TaMo3ReS10, In substituting for Mo (site 3 of 3) in a sheet, 1 in 6
functional: HISS
remark: doubtful
vacuum work function: 5.60 eV

GaGeO3 (P-31m), Al substituting for Ga, 1 in 6
functional: DFT (r2SCAN)
ΔE_sub: -3.25 eV

triclinic Mg5CrSi6O18 (P-1, no. 2), intermediate defect pair
functional: r2SCAN+rVV10
remark: doubtful: it includes the strain energy of another functional's geometry
pair interaction energy (negative = attractive): -0.048 eV

trigonal TiPt4Se10 (P-3m1, no. 164), neutral selenium antisite on the platinum site (site 2 of 2), supercell size: 45 atoms
functional: rVV10
D(E) averaged from about 0.4 eV below to about 0.4 eV above E_F: 0.339 states/eV per atom

tetragonal Zr5Fe4Co (P4/mmm, no. 123)
functional: EAM (force field)
remark: without LO-TO splitting
ω_max(Γ): 237 cm^-1

tetragonal TaTi3Mo2 (P4/mmm, no. 123)
functional: DFT-LDA
D(E) averaged from about 0.4 eV below to about 0.4 eV above E_F: 1.484 states/eV per atom

GaF3 (R-3m)
functional: hybrid DFT (HSE06)
electron band mass: 0.41 m_e

rhombohedral Pt4PdS8 (R-3m, no. 166), neutral sulfur vacancy (3-fold site), supercell size: 26 atoms
functional: DFT (r2SCAN)
mean radial displacement of the defect's first coordination shell (positive outward): 0.019 Å
largest displacement of a host atom: 0.035 Å